Simulation summary

Ba3Sc4O9 (R-3) | HSE06 | net spin moment: 0.00 μB per atom